LDA run on RuCoAl₂ (space group P4/mmm), lattice fixed to that of RuRhAl₂ finished: magnetic moment = 0.00 μB per atom
PBEsol run on TiSiO₄ (space group P2), -1.2% [010] uniaxial strain finished: energy relative to the unstrained cell = 0.557 meV/atom, uniaxial stress, positive in tension = -0.923 GPa
PBE run on Ga4PAs3 (space group R3m), -1.5% uniaxial strain along [0001] finished: mean transverse strain = 0.269 %
MACE-MPA-0 (machine-learned potential) run on wurtzite MgO, ε_biax = -1.5% in the (112̄0) plane finished: energy relative to the unstrained cell = 2.795 meV/atom, mean in-plane stress, positive in tension = -2.385 GPa
HSE06@PBE run on wurtzite AlP (space group P6₃mc), pressure: 4 GPa finished: calculated smallest direct gap = 3.383 eV; vs measured: AlP (phase not stated) at ambient pressure: smallest direct gap = 3.62 eV (77 K)
PBE run on Rh3AgB4 (space group Pmm2), +0.5% uniaxial strain along [001] finished: longest distance from Ag to its first shell of neighbours = 2.392 Å
LAK run on Li₃WF₆ (space group Fm3̄m) (remark: doubtful: it includes the strain energy of another functional's geometry) finished: formation energy = -2.43 eV per atom
MACE-MPA-0 (machine-learned potential) run on AuNiIn₈ (space group C222) finished: lowest optical phonon at the zone centre (negative if imaginary) = 38.62 cm⁻¹
PBE run on Mg₂Zn₃O₅ (space group R3m), -3% [0001] uniaxial strain finished: volume = 12.1 Å³ per atom
GFN1-xTB (tight binding) run on Ge₃C (space group P3m1) finished: volume = 18.4 Å³ per atom
PBE run on Hf₃Ru₃BiAs₂ (space group P3) finished: density of states within about 0.2 eV of the Fermi level = 0.469 states/eV per atom
PBE run on Ta3AlC2 (space group P63/mmc), -1% uniaxial strain along [1-100] finished: lattice constant a = 3.079 Å, lattice constant c = 19.33 Å, density = 12.35 g/cm³, mean distance to the nearest neighbour = 2.303 Å, shortest distance from C to its first shell of neighbours = 2.184 Å, longest distance from C to its first shell of neighbours = 2.222 Å; vs measured: unstrained Ta3AlC2 (MAX phase, P63/mmc): a = 3.09, c = 19.15 Å; unstrained Ta3AlC2 (P63/mmc): density = 12.2 g/cm³ (theoretical density from lattice parameters)